Calculated properties

Within HSE06, Ge replacing Si in orthorhombic Cu2HgSiS2Se2 [Fmm2, no. 42] (1 in every 4 substituted) (remark: doubtful: it includes the strain energy of another functional's geometry) is found to have a substitution energy of 0.74 eV.
Neutral Sn on the Sr site in orthorhombic SrSnSeTe [Pmm2, no. 25] (32-atom host supercell, chemical potentials taken from the elemental phases) was studied in MS1 (remark: doubtful: it includes the strain energy of another functional's geometry), where its formation energy equals 3.62 eV.
Measurements on GaAs0.5Sb0.5 (alloy, F-43m) find a band gap of 0.81 eV. monoclinic ordered GaAs0.5Sb0.5 [Cm, no. 8] was studied in HSE06, where its computed widest gap near the Fermi level equals 0.761 eV and its computed gap between filled and empty levels equals 0.761 eV.
Within r2SCAN, orthorhombic ZrPtSi2 (zirconium platinum silicide) [Cmcm, no. 63] is found to have a lattice constant a of 3.768 Å, a lattice constant b of 17.84 Å and a lattice constant c of 3.910 Å.
A neutral native Al interstitial in tetragonal LaMn2Al2C (lanthanum manganese aluminum carbide) [P4/mmm, no. 123] (24-atom host supercell, chemical potentials taken from the elemental phases) was studied in r2SCAN (remark: doubtful: the cell may not be fully relaxed), where its formation energy equals 2.94 eV.
tetragonal La-Ag-In compound La5AgIn4(110) [P4/mmm, no. 123] (10.4 Å slab) was studied in PBEsol, where its density of states within about 0.2 eV of the Fermi level equals 1.004 states/eV per atom.
The (10-10) surface of BaV2CoO8 [P-3] (13.4 Å film) was studied in HISS, where its computed band gap equals 3.11 eV.
Within r2SCAN, H6AlO4I [C2/c] is found to have a computed widest gap near the Fermi level of 4.881 eV and a computed gap between filled and empty levels of 4.881 eV.